First-principles data

[r²SCAN with hybrid band edges] 4H-SiC with an a-In0.6Si0.4O1.46N0.16 overlayer (remark: a learned potential made the glass; this method failed a lab check: barrier for electrons): electron tunneling barrier = -1.62 eV
[r²SCAN+rVV10 with HSE06 band edges] ZrB2 (10-11) deposited on Si2N2O (010) (remark: this method failed a lab check: a barrier's change between two metals on one substrate): electron Schottky barrier = 3.35 eV, hole Schottky barrier = 3.30 eV
[r²SCAN+rVV10 with HSE06 band edges] film of Cu (111) on Sc2Si2O7 (110) (thortveitite type): electron Schottky barrier = 1.99 eV
[r²SCAN with HSE06 band edges] TaPd3 contact to 6H-SiC (0001) (remark: this method failed its lab check): electron Schottky barrier = 1.39 eV, hole Schottky barrier = 1.52 eV
[r²SCAN+rVV10 with HSE06 band edges] WC (10-10) deposited on IrAs3 (100) (remark: this method failed a lab check: a barrier's change between two metals on one substrate): electron Schottky barrier = 0.73 eV, hole Schottky barrier = 0.00 eV
[r²SCAN+rVV10 with HSE06 band edges] BaAg2 (011) deposited on MgF2 (100) (remark: this method failed a lab check: a barrier's change between two metals on one substrate): electron Schottky barrier = 1.15 eV, hole Schottky barrier = 8.48 eV
[r²SCAN+rVV10 with HSE06 band edges] P213 PtAl(110) on F-43m ZnTe(110) (remark: this method failed a lab check: a barrier's change between two metals on one substrate): electron Schottky barrier = 1.18 eV, hole Schottky barrier = 0.85 eV
[r²SCAN with HSE06 band edges] TiH2 on AlN(000-1) (remark: this method failed its lab check): electron Schottky barrier = 0.49 eV, hole Schottky barrier = 5.12 eV